amorphous InGaZnO4 of low density (5.24 g/cm³), In atom (neighbours O at 2.07, 2.11, 2.15, 2.16 and 2.21 Å; nearest metal Ga at 2.98 Å; 7.3 Å from the defect) at an O vacancy holding two H (charge +1; as one H on metal and a hydroxyl; the missing O was bonded to 1 In, 1 Ga and 1 Zn; nearest metals Ga at 1.7 Å, Zn at 2.0 Å, Zn at 2.9 Å, In at 3.0 Å and In at 3.6 Å)
functional: HSE06 on r2SCAN geometries
remark: not checked against measurements; a learned potential made the glass; this method's Ga and In couplings were 30 to 70% too small in two measured radicals; the isotropic part lacks core polarization
isotropic hyperfine parameter a for In-115: 82.0 MHz
smallest-magnitude principal value of the ¹¹⁵In hyperfine tensor: 81.0 MHz
principal ¹¹⁵In hyperfine coupling constant of intermediate magnitude: 82.0 MHz
strongest principal hyperfine coupling to the indium-115 nucleus: 83.0 MHz

gaseous PF2Cl⁺, doublet, cation of: chlorodifluorophosphine
functional: ωB97X-D3(BJ)
energy of zero-point vibrations: 0.228 eV

aqueous cleavage of the Ge-Si bond of GeH-Si at a corner of a ten-atom cage cut from silicon and capped with H, as on a (111) face, with Si elsewhere (a cluster model of SiGe) by OH⁻, 3 further explicit waters, etchant at 1 mol/L, direct path with no adduct
functional: r2SCAN-D4/SMD//B3LYP-D4
remark: this method missed its lab check
Gibbs free energy of the reactant complex relative to the separated reactants at 25 °C: 28.7 kJ mol⁻¹
relative free energy of the post-cleavage intermediate carrying a new group on its center (25 °C, sum of isolated reactants set to zero): 110.1 kJ mol⁻¹
Gibbs free energy of the second transition state (H transfer) relative to the separated reactants at 25 °C: 112.0 kJ mol⁻¹
product-complex free energy at 25 °C, referenced to the free reactants: 46.2 kJ mol⁻¹

antipolar orthorhombic (Pbca) Hf0.5Zr0.5O2 with Ga on 12.5% of the cation sites and Ta on 12.5% of the cation sites, stress-free, one quasi-random Hf12Zr12Ga4Ta4O64 cell
functional: LDA
remark: not checked against measurements
relative energy (polar Pca2_1 phase = 0): 6.8 meV per formula unit